1. HfTa3C3Si [R3m]: mBEEF (remark: doubtful: it includes the strain energy of another functional's geometry) formation energy per atom -0.58 eV per atom
2. Al1 Ir2 Sc1 [Fm-3m]: PET-MAD-S 1.6 (machine-learned potential) longitudinal wave velocity of the polycrystalline aggregate 5.209 km s⁻¹, shear sound speed (polycrystalline) 2.946 km s⁻¹, Debye temperature ΘD from the average sound velocity 394.9 K
3. Sb4 Si1 Sn1 Zn2 [I-4]: r²SCAN direction-averaged hole mass mh (harmonic mean) 0.084 m_0
4. rutile magnesium fluoride, (110) in-plane biaxial strain of +3%: r²SCAN E_strain 14.76 meV per atom, mean in-plane normal stress in the tension-positive convention 6.834 GPa
5. Ba1 Ir1 K2 O4 [I-4m2], (001) in-plane biaxial strain of -1%: PBEsol cell volume per atom 17.0 Å3/atom
6. Au1 Ba2 N1 [Cmcm]: PBEsol cell volume per atom 26.0 Å3/atom
7. InSeCl7 [P1]: SG4 calculated lowest direct band-gap energy E_dir 2.868 eV
8. Al4 Nb2 Y1 [I4/mmm]: optB88-vdW cell volume per atom 18.6 Å3/atom
9. C3 Ge1 Si10 [R3m]: SOGGA calculated energy band gap 0.00 eV
10. Al1 Fe1 Sn1 [I4mm]: r²SCAN (remark: without LO-TO splitting) top zone-centre optical mode 365 cm^-1
11. Co3 Nb1 Ti2 [Amm2], 5 GPa: PBEsol maximum first-shell Ti–neighbour separation r_max 2.854 Å, relative volume change -2.817 %
12. In5 La1 Sr4 [P4/mmm]: MACE-MPA-0 (machine-learned potential) Hill-averaged shear modulus GH 17.98 GPa, aggregate Young's modulus Y (VRH) 44.49 GPa, C11 40.65 GPa, C12 21.27 GPa, C13 21.34 GPa, C33 44.69 GPa
13. Br2 I1 Tl1 [P63/mmc]: PBEsol cell volume per atom 47.4 Å3/atom
14. ordered Cd0.8Mg0.2Se [I-4]: HSE06 formation energy per atom -0.89 eV per atom
15. Au1 F6 Rb1 [R-3], (0001) in-plane biaxial strain of -0.5%: PBEsol cell volume per atom 16.0 Å3/atom
16. Nb1 S1 Se3 Ta1 [P-3m1], 8 GPa: HSE06+D3(BJ) C33 191.9 GPa, C44 4.34 GPa, Poisson's ratio νH in the Hill approximation 0.381
17. Ir3 Mn4 Ni1 [I4/mmm]: r²SCAN net spin moment 2.13 μ_B/atom
18. Al3 Co3 Mo1 Nb1 [Pmm2]: HSE06 cell volume per atom 14.0 Å3/atom
19. Cl1 O3 Rb1 U1 [P21/m]: SOGGA11-X calculated lowest direct band-gap energy E_dir 6.248 eV
20. Ga2Al2P3Sb [Cm]: PBEsol (remark: doubtful) relative permittivity εr (electronic contribution, averaged over directions) 10.76, long-wavelength index of refraction (isotropic average) 3.280
21. RuPt3Al4 [P4/mmm]: r²SCAN density of electronic states g(E) within roughly 0.2 eV on either side of the Fermi level 0.252 states/eV per atom
22. C4H6N6O3 [C2/c], (001) in-plane biaxial strain of -2.4%: HSE06+D3 maximum first-shell O–neighbour separation r_max 1.351 Å
23. Ag1 Ni4 Sn1 [F-43m]: PBEsol formation energy per atom 0.01 eV per atom
24. Ag1 Bi1 Ni3 Sb2 [Cm], uniaxially strained by +1.5% along [001]: LDA density of electronic states g(E) within roughly 0.2 eV on either side of the Fermi level 0.457 states/eV per atom